Simulation summary

monoclinic Co2Cu5Ni (P2/m) by PBEsol => mean bond length at the Ni site for 12-fold coordination 2.489 Å, mean bond length at the Cu site for 12-fold coordination 2.492 Å
orthorhombic CoNb2Ni5 (C222) by r2SCAN => mean bond length at the Ni site for 12-fold coordination 2.571 Å
orthorhombic Co5Nb2Ni (Cmmm) by r2SCAN => mean bond length at the Ni site for 12-fold coordination 2.586 Å
TiNi2Pt2 (C2/m) by r2SCAN => mean bond length at the Ni site for 12-fold coordination 2.655 Å, mean bond length at the Pt site for 12-fold coordination 2.672 Å
monoclinic Al2Ni5Pt3 (Pm) by r2SCAN => mean bond length at the Ni site for 12-fold coordination 2.595 Å, mean bond length at the Pt site for 12-fold coordination 2.625 Å
orthorhombic Cr2Ni3Pt3 (Fmmm) by r2SCAN => mean bond length at the Ni site for 12-fold coordination 2.646 Å
monoclinic CoNi3Pd2Pt2 (C2/m) by r2SCAN => mean bond length at the Ni site for 12-fold coordination 2.651 Å, mean bond length at the Co site for 12-fold coordination 2.651 Å
Ni3IrCo4 (C222) by r2SCAN => mean bond length at the Ni site for 12-fold coordination 2.512 Å